With r²SCAN ΔSCF on r²SCAN+rVV10 geometries, we obtain for a surface F atom (bonded to 2 Zr; level with the surface's top heavy atom; one of 4 alike) of fluorinated monoclinic ZrO2(001), with 7.5 bridging F per nm² (remark: its lab check passed, but had no case like this) a core-level F 1s binding energy (from the vacuum level, calibrated to one measured line) of 690.59 eV.
Calculations on a surface F atom (bonded to 3 Al; 1.5 Å below the surface's top heavy atom; one of 10 alike) of fluorinated α-Al2O3(1-102), with 8.2 terminal F and 8.2 bridging F per nm² with PBEsol ΔSCF on r²SCAN+rVV10 geometries (remark: its lab check passed, but had no case like this; the surface is metastable, as it has a lower form) yield a core-level F 1s binding energy (from the vacuum level, calibrated to one measured line) of 696.16 eV.
With r²SCAN ΔSCF on r²SCAN+rVV10 geometries, we obtain for an F atom (bonded to C, and to Hf of the surface) of intact adsorbed hexafluoroacetylacetone (enol) on amorphous HfO2 with 6.7 OH per nm² (coverage 0.84 per nm²) (remark: its lab check passed, but had no case like this; one small patch, and a learned potential made the glass; at best metastable, as a reacted form is lower; a bond of the surface opens) a core-level F 1s binding energy (from the vacuum level of the adsorbate-free surface, calibrated to one measured line) of 693.21 eV.
Calculations on an F atom (bonded to Si; one of 4 alike) of gaseous silicon tetrafluoride (SiF4) (isolated molecule) with PBEsol ΔSCF on r²SCAN+rVV10 geometries yield a core-level F 1s binding energy (from the vacuum level, calibrated to one measured line) of 694.52 eV and a core-level F 1s binding-energy shift (relative to F bonded to H in gaseous HF) of 0.22 eV.